DFT results

Within DFT-r2SCAN, the (021) BaSrAg3 surface in Cmcm (Ag (out of BaAg) termination above Ba (out of BaAg) and Ag) is found to have a surface energy per unit area of 0.68 J m-2.
The (21-34) surface of Tm6ReO12 in R-3 (ending in Tm6ReO12 over Tm6ReO12) was studied in DFT-r2SCAN, where its surface energy per unit area equals 1.38 J m-2.
The (0001) surface of Ba2CaC6O6N6 in R-3 (ending in Ba over C3O3N3) was studied in DFT-r2SCAN, where its surface energy per unit area equals 0.35 J m-2.
the (010) MgSe2O5 surface in Pbcn (2 O termination above 2 Se and MgO3) was studied in DFT-r2SCAN, where its surface energy per unit area equals 0.62 J m-2.
The (11-20) surface of GaAlSbAs in R3m (ending in GaAlSbAs over GaAlSbAs) was studied in r²SCAN+rVV10, where its surface energy per unit area equals 0.70 J m-2.
Within DFT-r2SCAN, the (101) surface of YNiBC in P4/nmm (ending in Y over Ni) is found to have a surface energy per unit area of 2.42 J m-2.
the (110) IrCuAl2 surface in Cmme (IrCuAl2 termination above IrCuAl2) was studied in DFT-r2SCAN, where its surface energy per unit area equals 1.75 J m-2.
the (001) CaFe2O4-type SrIn2O4 surface (O termination above O and Sr) was studied in DFT-r2SCAN, where its surface energy per unit area equals 1.23 J m-2.
Within DFT-r2SCAN, the (110) GeMoO4 surface in I4_1md (2 O termination above GeMo) is found to have a surface energy per unit area of 1.40 J m-2.
The (103) surface of Y3Au2Al in P4/mmm (ending in Y3Au2Al over Y3Au2Al) was studied in DFT-r2SCAN, where its surface energy per unit area equals 1.09 J m-2.
the (101) Pr2AuP3 surface in Pnma (a half-occupied layer of P termination above P) was studied in DFT-r2SCAN, where its surface energy per unit area equals 0.88 J m-2.
Within r²SCAN+rVV10, the (100) surface of La2SbN in P4/nmm (ending in La2SbN over La2SbN) is found to have a surface energy per unit area of 1.00 J m-2.
Within r²SCAN+U, the (010) CoCrF5 surface in Immm (F termination above CoCrF3) is found to have a surface energy per unit area of 0.83 J m-2.
Within DFT-r2SCAN, the (101) MgS2O7 surface in P-1 (2 O termination above SO2) is found to have a surface energy per unit area of 0.35 J m-2.
Within r²SCAN+rVV10, the (100) KLi2(OH)3 surface in P2_1/m (H termination above O) is found to have a surface energy per unit area of 0.45 J m-2.
Within DFT-r2SCAN, the (010) orthorhombic CoSe2 surface (Se termination above Co) is found to have a surface energy per unit area of 0.55 J m-2.